According to LDA, the (010) surface of MnPd4Zn (space group P21/m) (6.2 Å film) (remark: not the ground state; doubtful) has a spin polarization near E$_{F}$ of -5.88 %.

At the GGA-PBEsol level, HfCo$_{2}$ (space group Fd$\bar{3}$m, #227) (remark: doubtful) shows a spin polarization near E$_{F}$ of -4.29 % and a highest spin moment of any atom of 0.095 μ_B.

At the GGA-PBE level, the PdNi(1 0 0) surface (space group Pmmn, #59) (5.4 Å film) shows a spin polarization near E$_{F}$ of -82.54 % and a highest spin moment of any atom of 0.964 μ_B.

At the GGA-PBE level, an Ag-for-Pd substitution ($\mathrm{Ag_{Pd}}$) in PdNi$_{3}$ (space group P4/mmm, #123) (12.5% Ag) (remark: doubtful: the average over energy may be far from the value at the Fermi level itself, and can even change the other way) shows a spin polarization near E$_{F}$ of -64.10 %.